DFT results

V2ZnAl [#123], (110) face, d_slab = 7.3 Å by PBE => WF 3.68 eV
Hf2SiGeO8 [#71] by PBEsol => V/N 10.6 Å³/atom
cubic potassium antimonide [#225], (110) face, d_slab = 5.9 Å by PBE (remark: doubtful: it includes the strain energy of another functional's geometry) => E_surf 0.19 J m⁻²
ordered Mg0.5Zn0.5O [#160], Fe incorporated on the Zn sublattice (Fe_Zn), biaxially strained by +3% in the (0001) plane ({111} in cubic notation), substituted fraction 1/7 by revPBE (remark: doubtful: the moment doesn't fit the electron count, so bands are partly filled on this k-mesh) => total spin magnetic moment of the cell 4.116 Bohr magnetons, maximum site-projected spin moment 3.680 Bohr magnetons
SrPbZrHfO6 [#82] by optB88-vdW (remark: doubtful) => directionally averaged hole effective mass (harmonic mean) 1.775 m₀
SrSnP [P4/nmm], Sb substituting for Sn, 25% Sb by PBEsol (remark: doubtful) => electronic DOS in a window of about ±0.4 eV centered on the Fermi energy 0.271 states/eV per atom
Li2PdH4 [I4/mmm] by LDA => elastic stiffness c13 10.53 GPa, elastic stiffness c33 74.38 GPa, elastic stiffness c44 4.95 GPa, Poisson's ratio (Hill) 0.329
GeSi2C2Sn [#156], neutral native Sn interstitial (Sn_i), 24-atom host supercell by PBEsol => largest displacement of a host atom 2.109 angstrom
Cs2SnBrClI4 [#107] by B3LYP => theoretical maximum gap around the Fermi energy 2.228 eV, theoretical HOMO-LUMO energy gap ΔEHL 1.643 eV
TaMo [#65], (010) face, d_slab = 6.9 Å by PBEsol => WF 4.84 eV
Si4CGe3 [#38], S incorporated on the C sublattice (S_C), substituted fraction x = 1/4 by PBE => electronic DOS in a window of about ±0.4 eV centered on the Fermi energy 0.105 states/eV per atom
WSiC2 [P63mc], (11-20) surface, 4.6 Å film by r2SCAN+SOC => theoretical E_gap 0.00 eV
Rb2Pd3Se4 [#70] by PBEsol => ΔHf -0.71 eV atom⁻¹
W2Mo2SeTe7 [Pm] by LDA (remark: doubtful) => effective mass of electrons 0.48 m₀
fluorite-type platinum dialuminide, (111) face, d_slab = 17.0 Å by PBEsol => WF 4.21 eV
Ta3VZr4C4N4 [#156], W incorporated on the Ta sublattice (W_Ta), substituted fraction x = 1/6 by PBEsol => a 6.059 angstrom, c 5.725 angstrom, mean dopant–neighbour distance over the 6 closest atoms 2.182 angstrom, volumetric strain based on volume per atom -0.674 %
BiSbSe2Te, neutral Bi on the Sb site (Bi_Sb) in a sheet, 20-atom host supercell by PBE0@PBE => E_vac − E_VBM 6.14 eV
CuAlSe2 [Amm2], sheet, 1 layer by PBE => electronic DOS in a window of about ±0.2 eV centered on the Fermi energy 0.200 states/eV per atom
HfSnS4 [#164] by HSE06 => theoretical maximum gap around the Fermi energy 1.719 eV, theoretical HOMO-LUMO energy gap ΔEHL 1.719 eV
CdZn3S3Te [#25] by HSE06@PBE => theoretical E_gap 1.68 eV
NaPb2LaTi4O12 [#111] by PBE => effective mass of electrons 0.69 m₀
InGaPAs [#156], (11-20) face, d_slab = 4.1 Å by PBEsol => E_vac − E_VBM 5.58 eV
RuNiCu [#107] by PBEsol => theoretical E_gap 0.00 eV
FeNiB2 [#31], (100) face, d_slab = 4.6 Å by RPBE (remark: doubtful: it includes the strain energy of another functional's geometry) => E_surf 2.83 J m⁻²